Compound & Space group & Case & Functional & Enthalpy of solution of P [eV] & Enthalpy of dissolution per P atom at saturation [eV] & Relaxation volume of the P solute [Å^3] & Heat of solution at saturation minus that from the element [eV] \\
\hline
trigonal SnGe2 & P-3m1 & single phosphorus impurity atom & r²SCAN & 0.15 & 0.25 & 0.3 & 0.11 \\
trigonal Ge3SbTe2 & P3m1 & single phosphorus impurity atom & r²SCAN & -0.33 & -0.28 & -3.2 & 0.05 \\
fluorite-type nickel disilicide & - & single phosphorus impurity atom & r²SCAN & 0.52 & 0.83 & 2.0 & 0.31 \\
tetragonal ordered WGe0.25Si1.75 & P4mm & single phosphorus impurity atom & r²SCAN & -0.30 & 0.53 & -2.7 & 0.83 \\
tetragonal Ni3GeSi5 & P4/nmm & single phosphorus impurity atom & r²SCAN & 0.17 & 0.47 & -1.5 & 0.31 \\